According to r²SCAN, the 193Ir Mössbauer spectrum of RhIrPt in P4/nmm has an isomer shift against Ir metal (Ir) of 0.31 mm/s.
According to r²SCAN, the 193Ir Mössbauer spectrum of IrPt2 in I4/mmm has an isomer shift against Ir metal (Ir) of -0.51 mm/s.
According to r²SCAN, the 193Ir Mössbauer spectrum of MnRhIr2 in I4/mmm has an isomer shift against Ir metal (Ir) of 0.60 mm/s.
At the r²SCAN level, the 193Ir Mössbauer spectrum of RuIrGaAl in F-43m shows an isomer shift against Ir metal (Ir) of -0.61 mm/s and a quadrupole splitting (Ir) of 0.00 mm/s.